r2SCAN+rVV10 predicts that the reaction Si-O + H2S → Si-SH + H-O of one molecule with one Si-O bond in a-SiOC (9 at.% C, H-free, Si42C10O64 supercell) (at one 1.63 Å bond picked as typical, with the attacked Si bonded to 4 O, and the leaving O to 2 Si at an angle of 134° to the bond, at the transition state) (remark: the glass is a bond-switching model) has an imaginary wavenumber with the rest of the glass held still of 515 cm-1, a distance from the attacked Si to the leaving O of 1.89 Å, a distance from the attacked Si to the molecule's S of 2.43 Å, a distance from the molecule's S to the transferred H of 1.69 Å and a distance from the leaving O to the transferred H of 1.14 Å.
r2SCAN+rVV10 gives the reaction Si-O + H2O → Si-OH + H-O of one molecule with one Si-O bond in TiSi2O6 (amorphous) (at one 1.64 Å bond picked for a low product, with the attacked Si bonded to 4 O, and the leaving O to 1 Si and 1 Ti at an angle of 140° to the bond, at the transition state) (remark: a learned potential made the glass) an imaginary wavenumber with the rest of the glass held still of 33 cm-1, a distance from the attacked Si to the leaving O of 2.29 Å, a distance from the attacked Si to the molecule's O of 1.73 Å, a distance from the molecule's O to the transferred H of 0.98 Å and a distance from the leaving O to the transferred H of 1.82 Å.
r2SCAN+rVV10 predicts that the reaction Si-C + HCl → Si-Cl + H-C of one molecule with one Si-C bond in amorphous SiOCN containing 11 atomic percent hydrogen (modeled as Si40O40N18C10H14) (at one 1.98 Å bond picked for a low product, with the attacked Si bonded to 2 O, 1 N and 1 C, and the leaving C to 2 H and 2 Si at angles of 97°, 109° and 140° to the bond, at the transition state) (remark: the glass is a bond-switching model; other bonds change too) has an imaginary wavenumber with the rest of the glass held still of 611 cm-1, a distance from the attacked Si to the leaving C of 2.27 Å, a distance from the attacked Si to the molecule's Cl of 2.89 Å, a distance from the molecule's Cl to the transferred H of 1.50 Å and a distance from the leaving C to the transferred H of 1.54 Å.
r2SCAN+rVV10 gives the reaction Hf-O + HBr → Hf-Br + H-O of one molecule with one Hf-O bond in Hf2Si2O5N2 (amorphous) (at one 2.02 Å bond picked for a low transition state, with the attacked Hf bonded to 3 O and 2 N, and the leaving O to 1 Si and 1 Hf at an angle of 104° to the bond, at the transition state) (remark: a learned potential made the glass; the attacked bond doesn't fully break) an imaginary wavenumber with the rest of the glass held still of 347 cm-1, a distance from the attacked Hf to the leaving O of 2.07 Å, a distance from the attacked Hf to the molecule's Br of 3.04 Å, a distance from the molecule's Br to the transferred H of 1.45 Å and a distance from the leaving O to the transferred H of 1.84 Å.
r2SCAN+rVV10 gives the reaction Ga-O + HF → Ga-F + H-O of one molecule with one Ga-O bond in amorphous Ga2O3 (at one 1.84 Å bond picked as typical, with the attacked Ga bonded to 5 O, and the leaving O to 3 Ga at angles of 99° and 129° to the bond, at the transition state) (remark: a learned potential made the glass; other bonds change too; the attacked bond doesn't fully break) an imaginary wavenumber with the rest of the glass held still of 114 cm-1, a distance from the attacked Ga to the leaving O of 1.99 Å, a distance from the attacked Ga to the molecule's F of 2.19 Å, a distance from the molecule's F to the transferred H of 1.38 Å and a distance from the leaving O to the transferred H of 1.07 Å.
r2SCAN+rVV10 gives the reaction Si-O + H2 → Si-H + H-O of one molecule with one Si-O bond in SiO2 (amorphous, densified) (at one 1.65 Å bond picked for a low transition state, with the attacked Si bonded to 4 O, and the leaving O to 2 Si at an angle of 123° to the bond, at the transition state) (remark: the glass is a bond-switching model) an imaginary wavenumber with the rest of the glass held still of 1127 cm-1, a distance from the attacked Si to the leaving O of 1.88 Å, a distance from the attacked Si to the molecule's attacking H of 1.66 Å, a distance from the molecule's attacking H to the transferred H of 1.00 Å and a distance from the leaving O to the transferred H of 1.24 Å.
r2SCAN+rVV10 predicts that the reaction Si-Si + NH3 → Si-NH2 + H-Si of one molecule with one Si-Si bond in silicon-rich hydrogenated amorphous silicon nitride (SiN:H) with 13% H (modelled as Si52N56H16) (at one 2.36 Å bond picked as typical, with the attacked Si bonded to 1 H, 2 N and 1 Si, and the leaving Si to 3 N and 1 Si at angles of 104°, 107° and 116° to the bond, at the transition state) (remark: the glass is a bond-switching model) has an imaginary wavenumber with the rest of the glass held still of 1008 cm-1, a distance from the attacked Si to the leaving Si of 3.25 Å, a distance from the attacked Si to the molecule's N of 1.72 Å, a distance from the molecule's N to the transferred H of 1.22 Å and a distance from the leaving Si to the transferred H of 1.96 Å.
r2SCAN+rVV10 predicts that the reaction Ge-Se + HF → Ge-F + H-Se of one molecule with one Ge-Se bond in amorphous GeSe2 (at one 2.37 Å bond picked as typical, with the attacked Ge bonded to 4 Se, and the leaving Se to 2 Ge at an angle of 98° to the bond, at the transition state) (remark: a learned potential made the glass; the highest of 2 saddles) has an imaginary wavenumber with the rest of the glass held still of 700 cm-1, a distance from the attacked Ge to the leaving Se of 2.57 Å, a distance from the attacked Ge to the molecule's F of 1.99 Å, a distance from the molecule's F to the transferred H of 1.43 Å and a distance from the leaving Se to the transferred H of 1.58 Å.
r2SCAN+rVV10 predicts that the reaction Ge-Se + H2 → Ge-H + H-Se of one molecule with one Ge-Se bond in GeSe (amorphous) (at one 2.4 Å bond picked as typical, with the attacked Ge bonded to 2 Se and 2 Ge, and the leaving Se to 2 Ge at an angle of 96° to the bond, at the transition state) (remark: a learned potential made the glass) has an imaginary wavenumber with the rest of the glass held still of 990 cm-1, a distance from the attacked Ge to the leaving Se of 2.80 Å, a distance from the attacked Ge to the molecule's attacking H of 1.80 Å, a distance from the molecule's attacking H to the transferred H of 0.97 Å and a distance from the leaving Se to the transferred H of 1.79 Å.
r2SCAN+rVV10 predicts that the reaction Si-O + H2 → Si-H + H-O of one molecule with one Si-O bond in La2Si2O7 (amorphous) (at one 1.64 Å bond picked for a low product, with the attacked Si bonded to 4 O, and the leaving O to 1 Si and 2 La at angles of 96° and 108° to the bond, at the transition state) (remark: a learned potential made the glass; other bonds change too; the highest of 3 saddles; a higher saddle may lie on the way) has an imaginary wavenumber with the rest of the glass held still of 490 cm-1, a distance from the attacked Si to the leaving O of 1.65 Å, a distance from the attacked Si to the molecule's attacking H of 2.93 Å, a distance from the molecule's attacking H to the transferred H of 1.11 Å and a distance from the leaving O to the transferred H of 1.16 Å.
r2SCAN+rVV10 predicts that the reaction Nb-O + NH3 → Nb-NH2 + H-O of one molecule with one Nb-O bond in amorphous Nb2O5 (at one 3.39 Å bond picked for a low transition state, with the attacked Nb bonded to 5 O, and the leaving O to 2 Nb at angles of 113° and 134° to the bond, at the transition state) (remark: a learned potential made the glass; other bonds change too; the attacked bond doesn't fully break) has an imaginary wavenumber with the rest of the glass held still of 65 cm-1, a distance from the attacked Nb to the leaving O of 3.37 Å, a distance from the attacked Nb to the molecule's N of 2.13 Å, a distance from the molecule's N to the transferred H of 1.63 Å and a distance from the leaving O to the transferred H of 1.03 Å.